Relaxed structures from a DFT study of K on Si's site in SiC (P63mc)

They can include metastable forms and reference structures, such as a clean host or a free molecule. Learned potentials proposed many of the starting structures, and made any amorphous part.

A periodic cell (C48KSi47, charge -2, net moment 1 μB), relaxed in DD-RSH-CAM:
96
Lattice="0 0 10.0772 9.2335 5.3309 0 0 10.6619 0" pbc="T T T"
Si 3.084 5.326 0.014
Si 7.657 8.079 -0.001
Si 6.162 10.661 0.014
C 1.546 2.663 1.889
C 0.007 5.328 1.887
C 3.086 5.33 1.899
C 6.166 5.331 1.889
C 1.544 7.997 1.887
C 4.618 7.997 1.886
C 7.703 7.993 1.889
C 3.081 10.661 1.889
C 6.161 10.656 1.899
C 4.626 13.326 1.886
C 7.702 13.327 1.887
C 0.009 10.661 2.293
Si 1.544 4.437 2.515
Si 4.621 4.437 2.518
Si 0.007 7.113 2.515
Si 3.075 7.109 2.516
Si 6.159 7.108 2.514
Si 4.614 9.776 2.516
Si 7.701 9.775 2.518
Si 3.078 12.432 2.516
Si 6.164 12.439 2.515
Si 0.014 1.762 2.578
Si 1.534 9.778 2.57
Si 7.716 15.104 2.579
C 4.604 4.433 4.407
C 1.54 4.458 4.407
C 0.002 7.116 4.415
C 3.093 7.1 4.407
C 6.163 7.106 4.411
C 4.632 9.766 4.407
C 7.698 9.792 4.407
C 3.073 12.435 4.417
C 6.145 12.432 4.406
C 0 1.832 4.472
C 7.648 4.417 4.471
C 1.586 9.747 4.471
Si 0.002 0.001 5.011
Si 0.005 5.344 5.041
Si 3.078 5.331 5.037
Si 6.134 5.318 5.038
Si 1.562 7.988 5.048
Si 4.625 7.994 5.036
Si 7.697 8.025 5.038
Si 3.098 10.649 5.049
Si 6.156 10.665 5.037
Si 4.611 13.321 5.041
Si 7.677 13.317 5.048
Si 1.541 2.689 5.05
C 1.544 2.697 6.911
C 4.612 2.664 6.931
C 0 5.338 6.93
C 3.073 5.329 6.923
C 6.116 5.326 6.902
C 1.563 7.977 6.906
C 4.619 7.997 6.926
C 7.681 8.037 6.902
C 3.106 10.652 6.909
C 6.156 10.669 6.922
C 7.671 13.309 6.908
C 9.229 5.334 6.963
Si 7.643 6.253 7.476
Si 1.595 0.921 7.562
Si 0.004 3.557 7.551
Si 3.081 3.555 7.577
Si 1.541 6.221 7.578
Si 4.6 6.223 7.56
Si 0.003 8.82 7.556
Si 3.073 8.889 7.555
Si 6.146 8.901 7.56
Si 4.618 11.551 7.578
Si 7.696 11.551 7.577
Si 6.159 14.215 7.55
C 7.24 6.49 9.262
C 0.012 8.468 9.3
C 1.885 11.744 9.309
C 0.01 3.54 9.449
C 3.071 8.89 9.448
C 6.181 14.223 9.448
C 3.132 3.602 9.467
C 1.578 6.156 9.467
C 4.56 6.241 9.455
C 6.112 8.927 9.454
C 7.678 11.482 9.466
C 4.688 11.554 9.467
K 9.087 5.392 9.994
Si 1.603 2.672 10.054
Si 0.012 5.322 10.07
Si 6.066 5.332 10.076
Si 1.535 7.95 10.053
Si 4.595 8.01 10.072
Si 3.109 10.695 10.053
Si 4.634 13.324 10.07
Si 7.721 13.266 10.054

A periodic cell (C48KSi47, charge -3), relaxed in DD-RSH-CAM:
96
Lattice="0 0 10.0772 9.2335 5.3309 0 0 10.6619 0" pbc="T T T"
Si 3.079 5.332 0.015
Si 6.157 10.664 0.015
C 1.539 2.659 1.881
C 4.62 2.669 1.883
C 0 5.327 1.884
C 3.077 5.332 1.902
C 6.16 5.335 1.881
C 1.534 8 1.879
C 4.613 8 1.883
C 7.696 7.993 1.879
C 3.071 10.664 1.88
C 6.155 10.661 1.901
C 7.698 13.331 1.881
C -0.001 0 2.344
Si 3.074 1.774 2.511
Si 1.537 4.435 2.511
Si 4.622 4.446 2.511
Si 3.071 7.113 2.511
Si 6.158 7.107 2.51
Si 4.609 9.777 2.511
Si 7.694 9.767 2.511
Si 6.159 12.443 2.511
Si 9.231 12.443 2.51
Si 7.7 4.447 2.579
Si 9.232 7.1 2.579
Si 1.53 9.777 2.579
C 3.07 1.772 4.413
C 4.601 4.435 4.403
C 1.539 4.46 4.403
C 3.093 7.099 4.404
C 6.162 7.105 4.412
C 4.631 9.765 4.403
C 7.695 9.793 4.404
C 6.14 12.431 4.404
C 9.232 12.448 4.412
C 7.64 4.413 4.471
C 9.232 7.169 4.471
C 1.59 9.741 4.471
Si -0.001 0 5.004
Si 1.536 2.692 5.048
Si 4.607 2.661 5.039
Si 0.001 5.343 5.039
Si 3.078 5.332 5.041
Si 6.134 5.317 5.048
Si 1.562 7.984 5.049
Si 4.627 7.992 5.039
Si 7.696 8.024 5.048
Si 3.099 10.646 5.047
Si 6.156 10.662 5.04
Si 7.671 13.317 5.048
C -0.001 0 6.941
C 1.543 2.7 6.902
C 4.609 2.661 6.928
C 0.001 5.34 6.928
C 3.079 5.33 6.926
C 6.122 5.32 6.903
C 1.565 7.973 6.903
C 4.624 7.993 6.927
C 7.687 8.032 6.903
C 3.11 10.648 6.901
C 6.155 10.664 6.925
C 7.667 13.306 6.903
Si 1.591 0.918 7.543
Si 7.644 6.251 7.544
Si 0.001 8.827 7.545
Si -0.001 3.553 7.55
Si 3.078 3.552 7.579
Si 6.157 3.556 7.55
Si 1.541 6.219 7.578
Si 4.617 6.221 7.579
Si 3.076 8.885 7.55
Si 6.156 8.887 7.578
Si 4.616 11.551 7.578
Si 7.696 11.551 7.578
C 1.933 1.115 9.271
C 7.306 6.447 9.274
C 0.002 8.441 9.276
C 6.173 3.566 9.444
C 3.064 8.892 9.444
C 9.232 8.87 9.444
C 3.128 3.612 9.468
C 1.567 6.145 9.468
C 4.543 6.235 9.468
C 6.105 8.948 9.467
C 7.671 11.482 9.467
C 4.694 11.566 9.467
Si 1.596 2.683 10.038
Si 6.113 5.373 10.039
Si 1.526 7.938 10.038
Si 7.636 8.017 10.038
Si 3.123 10.703 10.037
Si 7.71 13.272 10.04
K 0.002 0.007 10.051
Si 4.634 2.676 10.063
Si 4.599 8.006 10.063
Si 9.232 10.644 10.064

A periodic cell (C48KSi47, charge +3), relaxed in DD-RSH-CAM:
96
Lattice="0 0 10.0772 9.2335 5.3309 0 0 10.6619 0" pbc="T T T"
Si 1.566 2.76 0.027
Si 3.077 5.34 0.009
Si 6.068 5.311 0.02
Si 1.61 7.946 0.028
Si 7.684 8.085 0.026
Si 3.169 10.632 0.029
Si 6.159 10.656 0.009
Si 7.636 13.259 0.021
C 1.538 2.668 1.895
C 4.611 2.663 1.875
C 3.074 5.331 1.88
C 6.149 5.329 1.893
C 1.543 7.997 1.897
C 4.621 7.993 1.876
C 7.696 8.002 1.896
C 3.078 10.66 1.897
C 6.152 10.661 1.88
C 9.232 10.669 1.875
C 7.69 13.324 1.893
C 9.227 5.328 2.403
Si 3.082 1.78 2.524
Si 4.598 4.432 2.522
Si 1.534 4.462 2.524
Si 3.093 7.099 2.523
Si 6.15 7.11 2.523
Si 4.63 9.761 2.524
Si 7.693 9.793 2.523
Si 6.136 12.43 2.522
Si 9.231 12.434 2.523
Si 7.619 4.4 2.584
Si 9.23 7.187 2.589
Si 1.604 9.733 2.59
C 3.077 1.777 4.408
C 4.607 4.438 4.401
C 1.536 4.454 4.401
C 0 7.109 4.408
C 3.086 7.104 4.401
C 6.156 7.109 4.408
C 4.624 9.767 4.401
C 7.694 9.785 4.401
C 6.146 12.435 4.401
C 0.001 1.792 4.476
C 7.682 4.436 4.474
C 1.551 9.768 4.477
Si 1.559 2.692 5.028
Si 4.617 2.667 5.031
Si -0.001 5.332 5.031
Si 3.077 5.332 5.025
Si 6.124 5.337 5.03
Si 1.551 7.969 5.029
Si 4.617 7.996 5.031
Si 7.676 8.022 5.028
Si 3.11 10.666 5.027
Si 6.155 10.663 5.025
Si 7.683 13.298 5.03
Si 0 0.001 5.075
C 1.544 2.692 6.902
C 4.616 2.666 6.919
C 3.076 5.332 6.908
C 6.131 5.324 6.904
C 1.559 7.982 6.902
C 4.617 7.996 6.918
C 7.691 8.023 6.902
C 3.102 10.653 6.901
C 6.154 10.662 6.908
C 9.232 10.663 6.918
C 7.675 13.31 6.905
C 0 0.001 7.038
Si 1.609 0.929 7.486
Si 0.001 3.56 7.533
Si 3.088 3.568 7.533
Si 6.152 3.552 7.534
Si 1.542 6.209 7.531
Si 4.599 6.224 7.536
Si 7.626 6.26 7.497
Si 0 8.807 7.496
Si 3.083 8.883 7.535
Si 6.147 8.895 7.532
Si 7.688 11.534 7.536
Si 4.631 11.553 7.531
C 7.294 6.461 9.326
C 0.011 8.417 9.326
C 1.964 11.792 9.321
C 0.005 3.551 9.44
C 3.103 3.58 9.433
C 6.167 3.56 9.438
C 1.536 6.197 9.428
C 4.567 6.232 9.436
C 3.079 8.888 9.441
C 6.13 8.901 9.429
C 7.677 11.5 9.437
C 4.639 11.561 9.431
K 0.023 0.013 10.057
Si 4.619 2.669 10.074
Si 4.616 7.993 10.073
Si 9.229 10.663 10.073

A periodic cell (C48KSi47, charge +3), relaxed in DD-RSH-CAM:
96
Lattice="0 0 10.0772 9.2335 5.3309 0 0 10.6619 0" pbc="T T T"
Si 1.575 2.738 0.004
Si 3.089 5.336 0.003
Si 6.072 5.321 0.014
Si 1.619 7.945 0.02
Si 7.681 8.087 0.014
Si 3.158 10.66 0.004
Si 6.158 10.672 0.002
Si 7.64 13.257 0.018
K 9.203 15.963 0.07
C 1.543 2.667 1.888
C 4.614 2.666 1.873
C 0.001 5.338 1.873
C 3.079 5.333 1.876
C 6.157 5.331 1.891
C 1.543 8 1.893
C 4.623 7.996 1.873
C 7.698 8.001 1.89
C 3.08 10.667 1.888
C 6.156 10.665 1.876
C 7.695 13.33 1.892
C 0 0.002 2.45
Si 3.085 1.783 2.525
Si 4.601 4.434 2.519
Si 1.538 4.46 2.516
Si 0.001 7.102 2.521
Si 3.096 7.1 2.519
Si 6.15 7.115 2.52
Si 4.631 9.767 2.516
Si 7.694 9.795 2.518
Si 6.138 12.433 2.52
Si 0.002 1.873 2.591
Si 7.614 4.398 2.597
Si 1.622 9.732 2.593
C 3.08 1.78 4.41
C 1.537 4.448 4.396
C 4.61 4.438 4.398
C 3.086 7.104 4.397
C 6.152 7.11 4.404
C 4.62 9.771 4.396
C 7.693 9.784 4.396
C 6.147 12.437 4.399
C 9.232 12.436 4.405
C 0.002 1.784 4.483
C 7.689 4.44 4.483
C 1.546 9.773 4.483
Si 1.565 2.69 5.037
Si 4.617 2.667 5.034
Si 0 5.327 5.027
Si 3.077 5.33 5.022
Si 6.12 5.341 5.03
Si 1.548 7.965 5.025
Si 4.614 8 5.028
Si 7.671 8.021 5.026
Si 3.112 10.674 5.037
Si 6.153 10.662 5.023
Si 7.684 13.293 5.03
Si 0.001 0 5.101
C 1.542 2.686 6.906
C 4.614 2.665 6.922
C 3.075 5.333 6.904
C 6.128 5.325 6.899
C 1.558 7.98 6.895
C 4.616 7.997 6.914
C 7.69 8.019 6.895
C 3.096 10.656 6.906
C 6.154 10.658 6.905
C 9.232 10.661 6.913
C 7.673 13.306 6.899
C 9.229 15.989 7.041
Si 1.595 0.921 7.514
Si 0 3.555 7.534
Si 3.084 3.567 7.54
Si 6.151 3.553 7.53
Si 1.54 6.206 7.53
Si 4.597 6.226 7.536
Si 7.624 6.255 7.501
Si 3.08 8.886 7.534
Si 6.145 8.893 7.535
Si 7.688 11.529 7.534
Si 4.63 11.551 7.541
Si 9.228 14.134 7.494
C 1.899 1.098 9.321
C 7.302 6.458 9.32
C 0.013 8.407 9.318
C 0.006 3.548 9.437
C 3.104 3.594 9.437
C 6.174 3.565 9.433
C 1.54 6.193 9.426
C 4.573 6.243 9.434
C 3.078 8.896 9.437
C 6.132 8.913 9.43
C 7.691 11.502 9.433
C 4.658 11.562 9.438
Si 4.624 2.672 10.07
Si 0.004 5.326 10.07
Si 4.619 8.006 10.069

A periodic cell (C48KSi47, charge +2, net moment 3 μB), relaxed in DD-RSH-CAM with forces of up to 0.13 eV/Å left:
96
Lattice="0 0 10.0772 9.2335 5.3309 0 0 10.6619 0" pbc="T T T"
K 0.008 0.006 0.126
C 1.54 2.664 1.886
C 4.614 2.665 1.873
C 3.076 5.332 1.878
C 6.154 5.332 1.885
C 1.535 7.997 1.884
C 4.618 7.996 1.873
C 7.693 7.994 1.884
C 3.076 10.665 1.885
C 6.155 10.662 1.878
C 9.232 10.665 1.873
C 7.694 13.327 1.885
Si 3.083 1.781 2.519
Si 4.6 4.434 2.515
Si 1.536 4.458 2.515
C 9.228 5.329 2.477
Si 3.088 7.101 2.515
Si 6.146 7.112 2.517
Si 4.628 9.765 2.515
Si 7.692 9.788 2.515
Si 6.139 12.431 2.515
Si 9.231 12.431 2.517
Si 7.604 4.392 2.595
Si 9.23 7.206 2.596
Si 1.621 9.724 2.596
C 3.079 1.779 4.405
C 4.609 4.439 4.397
C 1.537 4.451 4.398
C -0.001 7.106 4.404
C 3.084 7.105 4.397
C 6.153 7.109 4.404
C 4.623 9.77 4.398
C 7.694 9.781 4.397
C 6.147 12.436 4.397
C 0.001 1.782 4.484
C 7.69 4.44 4.482
C 1.544 9.772 4.485
Si 1.563 2.692 5.034
Si 4.619 2.667 5.032
Si -0.001 5.33 5.031
Si 3.078 5.332 5.026
Si 6.121 5.34 5.033
Si 1.548 7.964 5.032
Si 4.615 7.998 5.031
Si 7.67 8.021 5.033
Si 3.112 10.671 5.033
Si 6.156 10.663 5.027
Si 7.685 13.294 5.033
Si 0.001 0.001 5.111
C 1.543 2.689 6.9
C 4.616 2.666 6.918
C 0.001 5.332 6.917
C 3.078 5.332 6.909
C 6.135 5.324 6.899
C 1.556 7.984 6.899
C 4.617 7.997 6.917
C 7.691 8.018 6.899
C 3.1 10.656 6.9
C 6.156 10.662 6.909
C 7.679 13.313 6.899
C 0 0.002 7.028
Si 1.596 0.922 7.504
Si 0 3.557 7.536
Si 3.088 3.565 7.542
Si 6.155 3.553 7.535
Si 1.544 6.209 7.542
Si 4.605 6.224 7.541
Si 7.64 6.252 7.505
Si 0.001 8.822 7.505
Si 3.081 8.885 7.536
Si 6.148 8.896 7.542
Si 7.693 11.539 7.542
Si 4.631 11.554 7.543
C 1.908 1.103 9.312
C 7.332 6.43 9.314
C 0 8.468 9.314
C 0.001 3.548 9.438
C 3.111 3.588 9.44
C 6.163 3.559 9.436
C 1.554 6.177 9.44
C 4.574 6.234 9.439
C 3.072 8.89 9.437
C 6.125 8.919 9.44
C 7.685 11.508 9.44
C 4.663 11.564 9.441
Si 1.571 2.743 10.073
Si 4.62 2.668 10.065
Si 0.001 5.329 10.064
Si 3.079 5.332 10.074
Si 6.075 5.32 10.072
Si 1.589 7.934 10.072
Si 4.613 8 10.064
Si 7.664 8.072 10.073
Si 3.159 10.652 10.073
Si 6.157 10.664 10.074
Si 7.645 13.265 10.072

A periodic cell (C48KSi47, charge +1, net moment 4 μB), relaxed in DD-RSH-CAM:
96
Lattice="0 0 10.0772 9.2335 5.3309 0 0 10.6619 0" pbc="T T T"
Si 1.574 2.74 0.007
Si 3.079 5.332 0.007
Si 6.075 5.324 0.007
Si 1.587 7.931 0.007
Si 7.661 8.071 0.007
Si 3.159 10.657 0.007
Si 6.157 10.664 0.006
Si 7.648 13.262 0.007
C 1.536 2.668 1.891
C 4.614 2.664 1.879
C -0.001 5.335 1.88
C 3.077 5.332 1.887
C 6.153 5.328 1.891
C 1.541 7.998 1.89
C 4.619 7.995 1.88
C 7.696 7.999 1.89
C 3.078 10.661 1.891
C 6.155 10.662 1.887
C 7.691 13.328 1.89
C 9.232 5.331 2.334
Si 3.077 1.778 2.52
Si 4.605 4.435 2.52
Si 1.536 4.455 2.52
Si 3.087 7.104 2.52
Si 6.153 7.108 2.52
Si 4.624 9.767 2.52
Si 7.694 9.785 2.52
Si 6.143 12.435 2.52
Si 9.232 12.438 2.52
Si 7.648 4.417 2.587
Si 9.231 7.159 2.587
Si 1.581 9.748 2.587
C 3.071 1.775 4.41
C 4.605 4.435 4.404
C 1.536 4.456 4.404
C 0 7.114 4.41
C 3.089 7.103 4.404
C 6.16 7.106 4.41
C 4.627 9.767 4.404
C 7.694 9.787 4.403
C 6.143 12.434 4.404
C 7.67 4.429 4.472
C 9.232 7.136 4.472
C 1.562 9.761 4.472
Si 1.549 2.692 5.036
Si 4.611 2.663 5.033
Si -0.001 5.338 5.033
Si 3.078 5.332 5.03
Si 6.128 5.328 5.035
Si 1.556 7.976 5.035
Si 4.622 7.994 5.033
Si 7.684 8.023 5.035
Si 3.105 10.66 5.036
Si 6.155 10.663 5.031
Si 7.678 13.306 5.035
Si 0 0.001 5.057
C 1.545 2.693 6.903
C 4.614 2.665 6.922
C 0 5.334 6.922
C 3.078 5.332 6.915
C 6.129 5.324 6.903
C 1.559 7.978 6.903
C 4.619 7.996 6.922
C 7.687 8.024 6.903
C 3.104 10.655 6.903
C 6.156 10.663 6.915
C 7.675 13.309 6.903
C 0 0.001 7.007
Si 1.599 0.924 7.498
Si 0 3.558 7.542
Si 3.086 3.564 7.549
Si 6.154 3.553 7.541
Si 1.545 6.209 7.549
Si 4.605 6.223 7.548
Si 7.636 6.254 7.498
Si 0.001 8.818 7.498
Si 3.081 8.884 7.542
Si 6.149 8.896 7.549
Si 7.691 11.54 7.549
Si 4.63 11.553 7.549
C 1.926 1.113 9.306
C 7.31 6.443 9.307
C 0.001 8.442 9.306
C 0.001 3.546 9.443
C 3.113 3.591 9.447
C 6.165 3.56 9.443
C 1.555 6.173 9.446
C 4.571 6.234 9.446
C 3.071 8.891 9.443
C 6.122 8.923 9.447
C 7.684 11.505 9.446
C 4.666 11.564 9.447
K 0.004 0.002 10.052
Si 4.62 2.669 10.072
Si 0.001 5.327 10.072
Si 4.612 8 10.072

A periodic cell (C48KSi47, charge -1, net moment 2 μB), relaxed in HSE06:
96
Lattice="0 0 10.0772 9.2335 5.3309 0 0 10.6619 0" pbc="T T T"
Si 1.588 2.735 0.009
Si 3.079 5.326 0.012
Si 6.079 5.317 0.009
Si 7.648 8.067 0.009
Si 3.157 10.648 0.009
Si 6.16 10.656 0.012
C 1.537 2.659 1.893
C 0 5.326 1.885
C 3.079 5.323 1.894
C 6.157 5.322 1.894
C 1.54 7.99 1.891
C 4.615 7.99 1.885
C 7.697 7.991 1.892
C 3.077 10.653 1.893
C 6.154 10.654 1.894
C 4.62 13.321 1.885
C 7.695 13.321 1.892
C 0 10.655 2.257
Si 1.536 4.441 2.519
Si 4.615 4.433 2.52
Si 0 7.11 2.518
Si 3.073 7.103 2.516
Si 6.155 7.1 2.516
Si 4.618 9.764 2.52
Si 7.696 9.771 2.519
Si 3.078 12.431 2.516
Si 6.16 12.435 2.516
Si -0.001 1.753 2.577
Si 1.522 9.768 2.568
Si 7.71 15.099 2.568
C 4.603 4.431 4.407
C 1.537 4.456 4.406
C 0 7.112 4.417
C 3.09 7.099 4.406
C 6.161 7.102 4.412
C 4.631 9.761 4.407
C 7.696 9.787 4.407
C 3.073 12.433 4.412
C 6.145 12.43 4.406
C 0 1.821 4.468
C 1.579 9.747 4.467
C 7.654 15.078 4.468
Si 1.541 2.689 5.035
Si 0.001 5.341 5.04
Si 3.077 5.331 5.033
Si 6.136 5.316 5.035
Si 1.557 7.984 5.047
Si 4.622 7.989 5.035
Si 7.694 8.02 5.036
Si 3.099 10.646 5.034
Si 0 10.659 5.011
Si 6.158 10.663 5.033
Si 4.613 13.32 5.035
Si 7.678 13.315 5.048
C 1.552 2.698 6.903
C 4.616 2.664 6.927
C 0.001 5.334 6.931
C 3.076 5.332 6.918
C 6.122 5.323 6.902
C 1.56 7.977 6.91
C 4.618 7.995 6.926
C 7.682 8.029 6.904
C 3.112 10.654 6.902
C 6.158 10.663 6.918
C 7.674 13.308 6.911
C 0 0.003 6.98
Si 0.001 3.555 7.545
Si 7.638 6.251 7.486
Si 1.596 11.581 7.485
Si 3.089 3.565 7.558
Si 1.542 6.217 7.573
Si 4.604 6.221 7.558
Si 0.001 8.811 7.566
Si 3.074 8.883 7.551
Si 6.147 8.897 7.558
Si 7.694 11.548 7.573
Si 4.631 11.552 7.558
Si 6.161 14.214 7.551
C 7.271 6.458 9.286
C 0.003 8.506 9.324
C 1.966 11.789 9.285
C 0.001 3.533 9.446
C 3.066 8.881 9.448
C 6.172 14.213 9.448
C 3.125 3.585 9.454
C 1.569 6.157 9.463
C 4.566 6.226 9.454
C 6.111 8.918 9.453
C 7.67 11.487 9.463
C 4.67 11.556 9.454
K 0.002 0.133 9.948
Si 0.001 5.325 10.072
Si 1.524 7.946 10.064
Si 4.598 7.993 10.074
Si 4.637 13.324 10.075
Si 7.713 13.277 10.064

A periodic cell (C48KSi47, charge -2, atomic moments summing to 0.6 μB), relaxed in r2SCAN:
96
Lattice="0 0 10.0772 9.2335 5.3309 0 0 10.6619 0" pbc="T T T"
Si 3.074 5.332 0.014
Si 3.161 10.657 -0.001
Si 6.156 10.66 0.013
C 1.533 2.657 1.889
C 3.071 5.323 1.898
C 6.152 5.326 1.888
C 1.535 7.991 1.888
C 4.611 7.991 1.886
C 7.691 7.991 1.885
C 3.071 10.656 1.889
C 6.149 10.658 1.897
C 9.227 10.655 1.886
C 4.617 13.326 1.883
C 7.691 13.323 1.889
C 9.226 15.984 2.295
Si 1.531 4.44 2.518
Si 4.617 4.442 2.514
Si 3.07 7.104 2.515
Si 6.157 7.098 2.514
Si 4.614 9.764 2.518
Si 7.69 9.765 2.514
Si 3.076 12.435 2.512
Si 6.157 12.438 2.515
Si 9.228 12.441 2.516
Si 9.22 7.087 2.575
Si 1.517 9.768 2.574
Si 7.699 15.104 2.568
C 4.603 4.433 4.405
C 1.536 4.458 4.406
C 3.09 7.099 4.407
C 6.161 7.101 4.415
C 4.631 9.761 4.406
C 7.694 9.786 4.406
C 3.072 12.433 4.41
C 6.142 12.43 4.406
C 9.232 12.444 4.416
C 0 1.827 4.468
C 1.583 9.745 4.469
C 7.649 15.076 4.47
Si 1.538 2.69 5.037
Si 3.079 5.331 5.037
Si 6.139 5.315 5.049
Si 4.627 7.986 5.041
Si 7.695 8.017 5.049
Si 3.1 10.645 5.037
Si 6.158 10.661 5.036
Si 9.231 10.672 5.041
Si 4.611 13.323 5.036
Si 9.232 15.99 5.017
Si 1.558 7.983 5.052
Si 7.675 13.317 5.051
C 1.553 2.7 6.901
C 0.001 5.334 6.93
C 3.081 5.333 6.921
C 6.129 5.32 6.906
C 1.562 7.973 6.912
C 4.622 7.993 6.931
C 7.688 8.026 6.908
C 3.116 10.653 6.901
C 6.159 10.66 6.921
C 4.616 13.325 6.926
C 7.675 13.306 6.91
C 0.003 10.662 6.967
Si 9.231 8.881 7.549
Si 1.592 11.578 7.483
Si 3.09 3.566 7.559
Si 1.543 6.213 7.575
Si 4.619 6.218 7.577
Si 7.637 6.252 7.562
Si 0.002 8.82 7.567
Si 3.076 8.88 7.551
Si 6.156 8.887 7.575
Si 7.694 11.547 7.576
Si 4.634 11.552 7.559
Si 6.164 14.218 7.554
C 7.336 6.42 9.304
C 1.992 11.806 9.265
C 9.232 13.825 9.315
C 6.168 3.56 9.447
C 3.062 8.885 9.447
C 9.228 8.865 9.446
C 3.122 3.592 9.456
C 1.557 6.148 9.466
C 4.547 6.221 9.467
C 6.105 8.938 9.466
C 7.665 11.49 9.466
C 4.672 11.567 9.455
K 0.122 0.09 10.002
Si 1.582 2.737 10.076
Si 6.123 5.362 10.053
Si 1.516 7.939 10.055
Si 4.601 7.991 10.071
Si 7.631 8.006 10.053
Si 9.223 10.649 10.071
Si 4.64 13.34 10.071
Si 7.71 13.286 10.055
